{"compound": "amorphous ternary oxide containing gallium and zinc in a mole ratio of 1 to 5", "system": "O atom (bonded to 4 Zn; 3.05 Å from the defect) at an O vacancy (charge 0; the missing O was bonded to 5 Zn; nearest metals Zn at 1.9 Å, Zn at 2.0 Å, Zn at 2.1 Å, Zn at 2.4 Å and Zn at 2.6 Å)", "method": "r²SCAN", "remark": "not checked against measurements; a learned potential made the glass; with the core hole its sign may differ", "initial-state chemical shift of the O 1s binding energy from its mean in the defect-free film [eV]": 0.15, "initial-state O 1s core-level shift (CLS) from the same atom's binding energy in the pristine structure [eV]": -0.01}